{"compound": "SiMe3Cl adsorbed on amorphous Si3N4 with 4.3 F and 4.3 NH per nm²", "system": "coverage 0.86 per nm², intact", "method": "r2SCAN+rVV10", "remark": "one small patch, and a learned potential made the glass; the surface is metastable, as it has a lower form", "shortest non-bonded adsorbate Cl to surface H distance [angstrom]": 2.65, "largest change in Si–Cl bond distance upon adsorption [angstrom]": 0.024}